| compound | space group | system | functional | remark | surface energy σ [J/m2] |
|---|---|---|---|---|---|
| V₃C (010) surface | Pnma, #62 | 9.8 Å film | LDA | doubtful: it includes the strain energy of another functional's geometry | 3.62 |